HSE06 hybrid DFT predicts that TiAl3K2Cs3F18 (Cm) has a calculated band gap E_g of 6.9 eV. HSE06 hybrid DFT gives MgBe4C2HF (P63mc) a calculated band gap E_g of 0.5 eV. HSE06 hybrid DFT gives Bi2Au3CsFr2 (R-3m) a calculated band gap E_g of 1.6 eV. HSE06 hybrid DFT predicts that LiFePO4 (Pnma) has a calculated band gap E_g of 4.2 eV.